A surface Al atom (bonded to F and 3 N; 1.7 Å below the adsorbate-free surface's top heavy atom; one of 3 alike) beside intact adsorbed pyridine on F-covered AlN(0001) (3 F per 4 topmost Al) (surface coverage 1.00 nm⁻²) was studied in r2SCAN on r2SCAN+rVV10 geometries (remark: the slab has an unscreened polarization field; a bond of the surface opens), where its Bader atomic charge q(Al) in the electronic ground state equals 2.43 e, its Bader atomic charge q(Al) in the core-hole final state, hole charge counted equals 2.77 e and its spread of the Al 2p3/2 initial-state shifts across like atoms (highest minus lowest) equals 0.17 eV. Cl on O's site next to Ge on Al's site in alpha-Al2O3 (space group R-3c) (charge -2, atom: Al with 4 O at 1.84 to 2.37 Å, 2.5 Å from the defect) was studied in r²SCAN, where its ground-state q_Bader(Al) equals 2.41 e and its change in Al Bader charge relative to the perfect crystal equals -0.11 e. Al migration by the vacancy mechanism in Ni3Si (space group Pm-3m) (on Ni's site, paired with a vacancy of Ni) was studied in r²SCAN, where its aluminum Bader net charge in the minimum-energy state equals 2.15 e, its μ(Al) in the lowest-energy state equals 0 μB, its defect-induced volume change upon relaxation, lowest-energy state equals 0.3 Å3, its closest Al-Ni contact in the lowest-energy structure equals 2.37 Å and its closest Al-Si contact in the lowest-energy structure equals 2.56 Å. Within r²SCAN, aluminum incorporated on the scandium sublattice complexed with an oxygen vacancy in cubic scandium(III) oxide (space group Ia-3) (charge +2, on the Sc site with 6 O at 2.08 to 2.16 Å, atom: Al with 5 O at 1.82 to 1.95 Å, part of the defect) is found to have a ground-state q_Bader(Al) of 2.49 e. Aluminum incorporated on the yttrium sublattice complexed with germanium incorporated on the yttrium sublattice in C-type yttrium(III) oxide (charge +1, on the Y site with 6 O at 2.28 Å and the Y site with 6 O at 2.25 to 2.33 Å, atom: Al with 5 O at 1.84 to 2.05 Å, part of the defect) was studied in r²SCAN, where its ground-state q_Bader(Al) equals 2.50 e. Within r2SCAN on r2SCAN+rVV10 geometries, an Al atom (bonded to 2 C and Cl, and to O of the surface) of intact adsorbed [AlMe2Cl]2 on α-cristobalite SiO2(101) surface with 4.9 single silanol groups per nm² (surface coverage 0.61 nm⁻²) (remark: partly dissociated, with a bond stretched by over 18%) is found to have a Bader atomic charge q(Al) in the electronic ground state of 2.33 e, a Bader atomic charge q(Al) in the core-hole final state, hole charge counted of 2.43 e and an increase in the adsorbate's Bader electron population with the core hole (an overestimate of the charge transfer) of 0.12.